First-principles data

Q: What does r²SCAN+rVV10 give for a Si atom (bonded to 4 Br, and to 2 O of the surface) of intact adsorbed SiBr4 on amorphous HfO2 surface at a coverage of 6.7 OH per nm² (coverage 0.84 per nm²) (remark: one small patch, and a learned potential made the glass; at best metastable, as a reacted form is lower)?
A: The length of the shortest silicon–bromine bond is 2.33 angstrom, the max. Si-Br bond distance is 2.50 angstrom, the shortest Si–O bond length to the surface is 1.78 angstrom, the largest Si(adsorbate)–O(surface) bond distance is 1.79 angstrom and the z − z(top heavy atom of the adsorbate-free surface) is 0.2 angstrom.